Calculated properties

amorphous InZnO_x (In/Zn = 5/1), O atom (bonded to 3 In at 2.12 to 2.22 Å), defect-free, melt-quenched sample 6 by r2SCAN with semicore states (remark: such values missed their lab check; a learned potential made the glass) → C_Q(¹⁷O) -1.92 MHz
HfO2 (space group Pca21), Mg on Hf's site next to Si on Hf's site, charge -3, spin 1/2, about C1 symmetry, nucleus: Hf with 7 O at 2.08 to 2.21 Å, 3.3 Å from the atom with the most spin by r2SCAN on HSE06 geometries (remark: the electron may be partly the host's own) → Voronoi spin population of the atom 0.005 electrons
amorphous HfO2 on single-layer MoS2, Hf atom (bonded to 5 O at 2.00 to 2.29 Å and 1 Hf at 3.79 Å; 2.0 Å from the defect's centre; 5.5 Å into the amorphous HfO2 from the interface) at an O vacancy (charge 0; 4.2 Å into the amorphous HfO2 from the interface) in a stack by r2SCAN ΔSCF on HSE06+D3(BJ) geometries (remark: atoms' shifts narrowly missed their lab check; one small model of the interface; the frozen core made Hf's shifts 21% too large in test molecules) → XPS binding-energy shift of Hf 4f from the same atom's defect-free value -0.48 eV
gas-phase proton-transfer reaction Pt(CH2CHCH2)2 + HI → Pt(CH2CHCH2)I + CH3CHCH2 by transition-state theory with Eckart tunneling on ωB97M-V//ωB97X-D3(BJ) (remark: this method missed its lab check on rates) → log₁₀[k∞(100 °C)/(cm³ molec⁻¹ s⁻¹)] -18.0, log₁₀[k∞(200 °C)/(cm³ molec⁻¹ s⁻¹)] -17.0, log₁₀[k∞(300 °C)/(cm³ molec⁻¹ s⁻¹)] -16.3, log₁₀[k∞(400 °C)/(cm³ molec⁻¹ s⁻¹)] -15.8
α-alumina (space group R-3c, rhombohedral), complex formed by a La substitutional on Al and a Ga substitutional on Al, charge -1, spin 1/2, about C1 symmetry, nucleus: Ga with 5 O at 1.98 to 2.26 Å, part of the defect and with the most spin by HSE06 (remark: this charge is never the stable one) → ⁶⁹Ga quadrupole coupling constant -18.0 MHz, electric field gradient asymmetry parameter 0.61, Voronoi spin population of the atom 0.449 electrons, integrated s spin density inside the atomic PAW sphere 0.407 electrons, p-orbital spin population in the atom's PAW sphere 0.020 electrons, d-projected spin magnetization within the atom's PAW sphere 0.001 electrons
LaCl3(10-10) slab, reaction La(acnac)2* + Cl* + Hacnac(g) → La(acnac)3* + HCl(g) (acnac = 4-iminopent-2-en-2-olate) at a top La atom (originally bonded to 8 Cl), 1.96 nm² supercell by HSE06-D3(BJ)//r2SCAN+rVV10 (remark: not checked against measurements; a state may be metastable) → ligand-uptake reaction energy 0.79 eV
a CuInP2S6-type monolayer of AgGaP2Se6, in a form with no polar shift, on the polar form's lattice by LDA (remark: not checked against measurements; it has no polar well) → energy relative to the polar phase 0.0 meV per 10-atom cell
the reaction Ta(CH3)NCl2* → TaNCl2* + CH3* on N-terminated ε-TaN(10-11) by optB88-vdW//rev-vdW-DF2 (remark: the same calculation in rev-vdW-DF2 missed its lab check; an earlier saddle may be higher) → activation energy from the adsorbed reactant 0.56 eV
a-In–Ga–Zn–O with cation ratio In:Ga:Zn = 10:1:1, Ga atom (bonded to 5 O at 1.84 to 2.21 Å), defect-free, melt-quenched sample 7 by r2SCAN with semicore states (remark: such values missed their lab check; a learned potential made the glass) → ⁷¹Ga NMR quadrupolar coupling parameter C_Q 20.2 MHz
Ni-Al compound Ni2Al3 (space group P-3m1, trigonal), Cu substitutional on Al, lowest of the nonequivalent sites, elemental-reference or zero-vacancy-energy bounds for the rich limits, equilibrium with other compounds disregarded by RPBE on r2SCAN geometries (remark: not checked against measurements) → solution energy of Cu under Ni-rich conditions, relative to bulk Cu 0.22 eV, solution energy of Cu under Al-rich conditions, relative to bulk Cu 1.22 eV
ordered Hf0.5Zr0.5O2 (space group Pc, monoclinic), S substitutional on O, on the O sublattice with 2 Hf and 1 Zr neighbours, average bond length 2.11 Å, total magnetization 1 μB for q = +3 and 0 μB for q = +2, in a metastable structure at q = +2 by DD-r2SCAN (remark: one charge is never the lowest (negative U); the host also self-traps holes; such values missed their lab check) → optical ionization energy (vertical) for hole detrapping from charge +3 2.92 eV
Ru (space group P63/mmc), Al-N pair (Al on Ru's site and interstitial N), 96-site supercell by RPBE on rescaled r2SCAN geometries (remark: not checked against measurements; the interaction reaches far, so further shells and periodic images may matter; only an order of magnitude, with no vibrational entropy) → log₁₀ Keq for the pairing reaction X + Y ⇌ XY at 100 °C (dilute limit, concentrations normalized per host atom) 5.5, log₁₀ Keq for the pairing reaction X + Y ⇌ XY at 400 °C (dilute limit, concentrations normalized per host atom) 3.4
4H-silicon carbide (space group P6_3mc, hexagonal), complex formed by a Cl substitutional on C and an As substitutional on Si, on the hexagonal C and hexagonal Si sites, net moment 1 μB at charge +1 and 0 μB at charge 0 by HISS + one-dimensional multiphonon theory with HSE06 coupling (remark: depends on the cell's size; near or past the s-wave limit, so it only shows fast capture; such values missed their lab check badly, and real capture can be far faster) → direct multiphonon electron capture cross-section at 300 K, charge state +1 1.4e-13 cm²
Si(OSiH3)(OH)2–CH3 + H3PO4 (aqueous Si–C cleavage, low-k organosilicate cluster model), 3 additional explicit water molecules, 1 M etchant, direct pathway without adduct formation by B3LYP-D4/C-PCM (remark: this method missed its lab check; a lower path may exist) → increase in Gibbs energy at 25 °C across the pair of points setting the barrier in ωB97M-V 197.2 kJ mol⁻¹
amorphous InGaO_x (In/Ga = 3/1), 108 O atoms, defect-free, melt-quenched sample 7 by r2SCAN with semicore states (remark: such values missed their lab check; a learned potential made the glass) → site-averaged absolute value of C_Q for ¹⁷O (all O sites) 3.52 MHz, average absolute nuclear quadrupole coupling constant (C_Q) of ¹⁷O for the 46 sites with 3-fold metal coordination 4.74 MHz, average absolute nuclear quadrupole coupling constant (C_Q) of ¹⁷O for the 61 sites with 4-fold metal coordination 2.62 MHz
rhombohedral barium titanate, Ru substitutional on Ba, using elemental reference phases for the atomic chemical potentials by HSE06 (remark: not converged with the cell's size; a hybrid suits this metal reservoir poorly; not checked against measurements) → defect formation energy of the -1 charge state for EF at the valence band edge 10.68 eV
monoclinic zirconia (space group P2_1/c, monoclinic), complex formed by a Ta substitutional on Zr and a Ga substitutional on Zr, charge 0, atom: Ta with 7 O at 1.94 to 2.28 Å, part of the defect by r²SCAN → Ta Bader charge q (ground state) 2.94 e
a single Sb adatom at a B step (with a triangular microfacet) of Ir(111) by transition-state theory on r2SCAN+rVV10 (remark: this method missed its lab check on barriers; the program warned about an electronic state) → per-path rate constant for hopping along the foot of the step at 25 °C 3.1 s⁻¹, per-path rate constant for hopping along the foot of the step at 100 °C 690 s⁻¹, per-path rate constant for hopping along the foot of the step at 250 °C 320000 s⁻¹, per-path rate constant for hopping along the foot of the step at 400 °C 9.8e+06 s⁻¹
CO on Se's site in free-standing monolayer 1T-PtSe2 by r2SCAN+rVV10 (remark: depends on the cell's size; not checked against measurements) → formation energy when neutral (from graphite, O2 gas and solid Se) 0.37 eV
gaseous AlF(OH), name: fluoro(hydroxo)aluminium by G0W0@ωB97X-D3(BJ)//ωB97X-D3(BJ) (remark: not checked against measurements) → binding energy of the occupied level numbered 1 from the HOMO, degenerate sets counted once 9.1 eV, binding energy of the occupied level numbered 2 from the HOMO, degenerate sets counted once 12.6 eV, binding energy of the occupied level numbered 3 from the HOMO, degenerate sets counted once 13.1 eV, binding energy of the occupied level numbered 4 from the HOMO, degenerate sets counted once 13.6 eV, binding energy of the occupied level numbered 5 from the HOMO, degenerate sets counted once 15.0 eV, binding energy of the occupied level numbered 6 from the HOMO, degenerate sets counted once 16.2 eV
interstitial oxygen near the interface between amorphous HfO2 and the underlying amorphous In3GaZn2O8, 5.1 Å inward from interface 1 in amorphous HfO2, bonded to 3 Hf + 1 O at q = +2 and to 3 Hf at q = -2, Fermi level at a-In3GaZn2O8 VBM, chemical potentials from O2 molecules by r²SCAN (remark: one site in one model; the defect moves or rebonds away from this site; not checked against measurements) → E_f (q = 0) 0.61 eV, E_f (q = -1) 0.92 eV
low-density amorphous InGaZnO4 (5.24 g/cm³), metal atom (of those within 4 Å) whose 1s level changes most at an O vacancy (charge +2) by LAK on r2SCAN geometries (remark: such values missed their lab check; a learned potential made the glass; some sites aren't minima in HSE06; most sites include a lasting rearrangement of the glass) → site-averaged magnitude of the ⁶⁷Zn NMR quadrupolar coupling C_Q (21 such Zn sites) 41.6 MHz, unsigned ⁶⁷Zn QCC (C_Q), min. over 21 Zn sites 13.6 MHz, maximum absolute nuclear quadrupole coupling constant C_Q of zinc-67 among 21 sites where that atom is zinc 58.5 MHz, 1σ variation over 21 Zn sites in the unsigned ⁶⁷Zn NMR quadrupolar coupling C_Q 14.4 MHz, average absolute quadrupolar coupling constant C_Q of Zn-67, 12 sites bonded to 3 O 51.9 MHz
the gas-phase protolysis Ta(NH2)2Br3 + NH3 → Ta(NH2)3Br2 + HBr by transition-state theory with Eckart tunneling on r2SCAN-D4//ωB97X-D3(BJ) (remark: the same calculation in ωB97M-V missed its lab check on rates) → log₁₀[k∞(100 °C)/(cm³ molec⁻¹ s⁻¹)] -17.3, log₁₀[k∞(200 °C)/(cm³ molec⁻¹ s⁻¹)] -16.1, log₁₀[k∞(300 °C)/(cm³ molec⁻¹ s⁻¹)] -15.5, log₁₀[k∞(400 °C)/(cm³ molec⁻¹ s⁻¹)] -15.2
one Re atom on free-standing monolayer 1T-HfS2 with one S vacancy in the upper face, at the transition state for passing through by r2SCAN+rVV10 → deformation energy, E_def, of the 2D sheet 4.41 eV